DFT results

- TiNiAs (space group No. 62): MS1 calculated E_gap 0.00 eV
- TaIrO₄ (100) (space group No. 12), 5.9 Å film: MS0 electron affinity χ 5.21 eV
- BeCdO₂ (110) (space group No. 122), 8.2 Å film: HSE03 electron affinity χ 3.65 eV
- Nb₄Mo₅ (space group No. 139), vanadium substituting for Nb, 1 in 12: DFT (r2SCAN) unit-cell parameter a 9.624 Å, c 3.189 Å, average distance from the dopant site to its 14 nearest neighbors 2.949 Å, relative change in volume per atom -0.987 %
- KYO₂ (space group No. 194), neutral H interstitial (Hᵢ), 32-atom cell: DFT (PBEsol) (remark: doubtful) net μ_spin per cell 0.333 μ_B, largest local magnetic moment (spin contribution) 0.010 μ_B
- UCu₂As₂ (112̄0) (space group No. 164), 6.0 Å film: rVV10 N(E) within ~0.2 eV of E_F 0.719 states/eV per atom, spin polarization P close to the Fermi level 92.78 %, largest local magnetic moment (spin contribution) 2.123 μ_B
- Pd₃Ag₂Al (space group No. 12), neutral Ag-site vacancy (VAg) (site 3 of 3), 36-atom cell, from the pure elements: optB88-vdW (remark: doubtful: it includes the strain energy of another functional's geometry) formation energy 1.19 eV
- CaAl2O4 (space group P21/m), Na substituting for Al (site 1 of 2), 1 in 8: DFT (PBEsol) ΔE_sub 8.41 eV
- ordered Sc₀.₈In₀.₂N (space group No. 166), neutral N-site vacancy (VN) (site 3 of 3), 30-atom cell, from the pure elements: SevenNet-0 (machine-learned potential) formation energy 2.02 eV
- ilmenite-type CaSnO₃, Ru substituting for Sn (RuSn), 1 in 8: r2SCAN0 calculated HOMO-LUMO gap 3.557 eV, net μ_spin per cell 2 μ_B, largest local magnetic moment (spin contribution) 1.416 μ_B
- La₆PtSe₅ (010) (space group No. 12), 12.8 Å film: PET-OMat-S (machine-learned potential) surface energy γ 0.72 J/m²
- Sc₅AuCu₄ (space group No. 123): SCAN+rVV10 (remark: doubtful: it includes the strain energy of another functional's geometry) E_form -0.50 eV atom⁻¹